First-principles data

[PBEsol+SOC] HoRh2B2C [I4/mmm] (remark: not the ground state): density of states within about 0.2 eV of the Fermi level = 0.984 states/eV per atom, largest spin moment on one atom = 3.513 μB, largest orbital moment on one atom, in size = 3.919 μB
[DFT-r2SCAN] HfNbO4 (hafnium niobium oxide) [P-42_1m, no. 113], V_Hf[0] center, calculated in a cell of 24 atoms: mean outward shift of the defect site's first shell of neighbours = 0.174 Å, largest shift of a host atom = 0.260 Å
[DFT-r2SCAN] Ir-Co-Ni compound IrCo4Ni3 [P3m1, no. 156], (11-20)-oriented surface, 6.3 Å thin film: density of states within about 0.2 eV of the Fermi level = 0.980 states/eV per atom, spin polarisation near the Fermi level = -52.34 %, largest spin moment on one atom = 2.146 μB
[BEEF-vdW] Ti-Rh compound Ti2Rh [Cmcm, no. 63], V_Rh[0] center, calculated in a cell of 36 atoms: density of states within about 0.4 eV of the Fermi level = 0.982 states/eV per atom
[DFT-r2SCAN] Pb3CdTe4 [R-3m], (11-20) surface, 11.2 Å film: surface energy = 0.3 J/m²
[DFT-r2SCAN] Li2ReBr6 [P-31m] (remark: not the ground state; doubtful): electron effective mass = 2.30 electron masses
[DFT-r2SCAN] Pb3SeTe2(0 0 1) [Immm, no. 71], 13.4 Å thin film: ionization energy = 4.8 eV
[r²SCAN+rVV10] Bi6O3GeS5 [Cmme, no. 67], middle pair (remark: doubtful: the cells may differ in a second way, such as a distortion that only some of them made, so their differences needn't come from the stated change): interaction energy of the pair (negative for attraction) = 0.071 eV
[DFT-r2SCAN] Sc2ZrO (scandium zirconium oxide) [Cmmm, no. 65], (1 0 0)-oriented surface, 7.2 Å thin film: calculated band gap = 0.0 eV
[DFT-PBEsol] Fe-Co-Ni compound FeCo2Ni [P4mm, no. 99]: lattice constant a = 2.459 Å, lattice constant c = 7.006 Å, density = 9.111 g/cm³, mean distance to the nearest neighbour = 2.439 Å, shortest distance between two atoms = 2.419 Å
[DFT-HSE06] Sr3CaAl8 [P3m1]: density of states within about 0.4 eV of the Fermi level = 0.410 states/eV per atom
[Stillinger-Weber (force field)] ordered Zn0.2Cd0.8S [I-4, no. 82]: shear modulus (Hill average) = 37.93 GPa, Young's modulus (Hill average) = 94.77 GPa, elastic constant C11 = 110.2 GPa, elastic constant C12 = 38.52 GPa, elastic constant C13 = 41.27 GPa, elastic constant C33 = 105.0 GPa
[DFT-r2SCAN] LiCaGaF6 (lithium calcium gallium fluoride) [P312, no. 149], (11-20)-oriented surface, 5.1 Å thin film: calculated smallest direct gap = 6.102 eV
[DFT-r2SCAN] Mo-Ru-Ni compound MoRuNi, thin film exposing the (010) face, roughly 8 angstroms thick, using the ordered phase's crystallographic axes, outermost nickel atoms replaced by copper: work function = 4.8 eV
[DFT-PBEsol] SrPdAuAs2 (strontium palladium gold arsenide), thin film exposing the (100) face, ~9 Å thick, indexed on the ordered crystal's axes: lattice constant a = 4.461 Å, lattice constant b = 10.23 Å, mean distance to the nearest neighbour = 2.651 Å, height between the outermost atoms = 6.875 Å
[DFT-HSE06] Li2BiSbTe4 [P2/m, no. 10]: calculated widest gap near the Fermi level = 1.300 eV, calculated gap between filled and empty levels = 1.300 eV
[BEEF-vdW] Fe-Co-Pt compound FeCo2Pt [I-4m2, no. 119], (1 0 0)-oriented surface, 7.2 Å thin film: work function = 4.9 eV
[PET-OMat-S (machine-learned potential)] Ca-Zr-Pd compound CaZr2Pd9 [P4/mmm, no. 123], V_Zr[0] center, relative to the pure elements, supercell of 24 atoms: formation energy = 4.8 eV
[DFT-PBEsol] Cr-Ir-Ni compound CrIrNi, thin film exposing the (010) face, roughly 8 angstroms thick, using the ordered phase's crystallographic axes, outermost chromium atoms replaced by vanadium: work function = 5.2 eV
[DFT-HSE06] Cs2BaI4 (cesium barium iodide) [C2/m, no. 12], (0 1 0)-oriented surface, 10.2 Å thin film: calculated smallest direct gap = 4.458 eV
[DFT-HSE06] PtAu2 [P-3m1], (11-20) surface, 5.7 Å film (remark: doubtful): work function = 5.1 eV
[DFT-PBEsol] V-Pd compound V5Pd7 [C2/m, no. 12], (1 0 0)-oriented surface, 8.1 Å thin film: work function = 4.6 eV
[PET-OMat-S (machine-learned potential)] TaRuP (tantalum ruthenium phosphide) [Pnma, no. 62], Cr_Ru center, substitution level 1/8: substitution energy = 0.3 eV
[DFT-PBEsol] Hf-Pd-Cu compound HfPd2Cu [P4/mmm, no. 123], (1 1 0)-oriented surface, 7.1 Å thin film: density of states within about 0.2 eV of the Fermi level = 0.363 states/eV per atom